{"formula": "Al2BiP", "sg": "I-42d, no. 122", "xc": "r²SCAN+rVV10", "compression modulus [GPa]": 66}
{"formula": "AuFePd6", "sg": "P4/mmm, no. 123", "xc": "r2SCAN", "compression modulus [GPa]": 180}
{"formula": "Co2Pd3Zn4", "sg": "P-3m1, no. 164", "xc": "r2SCAN", "compression modulus [GPa]": 150}
{"formula": "CaHfLaO6Sc", "sg": "P2_1, no. 4", "xc": "r2SCAN", "compression modulus [GPa]": 167}
{"formula": "Cr4Ga3N3V2", "sg": "Cmcm, no. 63", "xc": "r2SCAN", "compression modulus [GPa]": 148}
{"formula": "H6K2LiRh", "sg": "Fm-3m, no. 225", "xc": "r2SCAN", "compression modulus [GPa]": 33}
{"formula": "GeMg4Ni2O8", "sg": "I4/mmm, no. 139", "xc": "r²SCAN+U", "compression modulus [GPa]": 163}
{"formula": "Mo8O23Sr8", "sg": "I4/mmm, no. 139", "xc": "r2SCAN", "compression modulus [GPa]": 178}
{"formula": "Ni2FeSbO6", "sg": "Pna21", "xc": "r²SCAN+U", "compression modulus [GPa]": 161}
{"formula": "B3N6Na4Nb", "sg": "Im-3m, no. 229", "xc": "r2SCAN", "compression modulus [GPa]": 146}
{"formula": "B2MgO6V2", "sg": "Pnnm, no. 58", "xc": "r²SCAN+U", "compression modulus [GPa]": 145}
{"formula": "AlBiMo2Nb4", "sg": "Pmmm, no. 47", "xc": "r2SCAN", "compression modulus [GPa]": 180}
{"formula": "FePd6Sn", "sg": "Fm-3m, no. 225", "xc": "r2SCAN", "compression modulus [GPa]": 176}
{"formula": "Co2SiZn", "sg": "P4/mmm, no. 123", "xc": "r2SCAN", "compression modulus [GPa]": 200}
{"formula": "Bi5O9Sr", "sg": "P1, no. 1", "xc": "r²SCAN+rVV10", "compression modulus [GPa]": 56}
{"formula": "AgBr2Cu", "sg": "P-4m2, no. 115", "xc": "r2SCAN", "compression modulus [GPa]": 39}